First-principles data

1. MoSeTe (P63mc), sheet, 4 layers: rev-vdW-DF2 (remark: doubtful) workfunction 5.68 eV
2. cubic ZrN (001), 4.6 Å thick film: revPBE workfunction 2.41 eV; vs measured: ZrN (Fm-3m): work function 3.9 eV
3. RhPt (10-10) (R-3m, #166), 3.9 Å thick film: DFT-PBE workfunction 5.21 eV
4. WMoSe4, neutral W vacancy in a sheet, 36-atom cell: DFT-PBE (remark: doubtful) workfunction 4.85 eV
5. FePtPd2Ni2 (C2), (100) surface, 6.5 Å film: DFT (r2SCAN) workfunction 5.05 eV
6. Si2CGe (R3m), (11-20) surface, 10.1 Å film: DFT (r2SCAN) workfunction 4.62 eV
7. Si5CGe4 (11-20) (R3m, #160), 5.6 Å thick film: DFT (LDA) workfunction 4.71 eV
8. TiNbC2 (11-20) (R-3m, #166), 4.6 Å thick film: DFT-PBEsol workfunction 3.96 eV
9. Ge3C (P-6m2), (11-20) surface, 3.6 Å film: DFT (r2SCAN) workfunction 4.48 eV
10. MnFeB2 (010) (Pmc21, #26), 4.0 Å thick film: DFT-PBEsol workfunction 5.00 eV
11. TiWRh2 (110) (P4/mmm, #123), 9.8 Å thick film: rev-vdW-DF2 workfunction 4.55 eV
12. ordered AlSb0.5As0.5 (P4mm, #99), nanosheet, 3 monolayers: DFT (LDA) (remark: doubtful) workfunction 4.62 eV
13. Ti4CN (100) (I-4m2, #119), 4.2 Å thick film: DFT-PBE workfunction 3.04 eV
14. NbO2, Va_{Nb}^{×} in a sheet, biaxial strain ε∥ = +1%, cell size 36 atoms: DFT-PBEsol (remark: doubtful) workfunction 7.05 eV
15. fcc Cd (001), 13.5 Å thick film: SCAN workfunction 4.35 eV; vs measured: Cd (P63/mmc): work function 4.12 eV
16. Ga3Sn (010) (Cm, #8), 10.5 Å thick film: PBE+D3(BJ) workfunction 3.99 eV